- amorphous SiO$_2$ surface model (OH coverage = 4.1 nm⁻²), band of the antisymmetric C-H stretch of CH3 bonded to N (the higher in wavenumber of 2 such; 4 modes per cell) at the reacting site before the step O-H* + O-Hf(C5H5)(NMe2)2* → (O)2Hf(C5H5)(NMe2)* + HNMe2 (earlier: HfCp(NMe2)3 binds at O-H and loses NMe2 as HNMe2), 1.5 nm² surface cell: rev-vdW-DF2 (remark: one small patch, and a learned potential made the glass) mean bond length ⟨r⟩ of the stretching bonds 1.103 Å
- otherwise H-passivated Si(001)-(2×1) surface, band of the Si-H stretch of SiH bonded to Ge and two Si (one mode per cell) at the reacting site after the step Cl* + H* → HCl(g) (with one atom from each of two neighbouring top atoms that aren't dimerised (SiH-Cl and GeH-H); each site atom also has an outer H), 2.4 nm² surface cell: rev-vdW-DF2 (remark: the product may have lower forms) mean bond length ⟨r⟩ of the stretching bonds 1.505 Å